Calculated properties

An O atom (bonded to 4 In; 3.57 Å from the defect) at an O vacancy (charge +2; the missing O was bonded to 3 In; nearest metals In at 2.2 Å, In at 2.4 Å, In at 2.7 Å, Zn at 2.9 Å and In at 3.4 Å) in amorphous In-Zn oxide (In:Zn = 5:1) was studied in HSE06 on r²SCAN geometries (remark: such values missed their lab check; a learned potential made the glass), where its ¹⁷O quadrupolar coupling constant C_Q equals 2.31 MHz.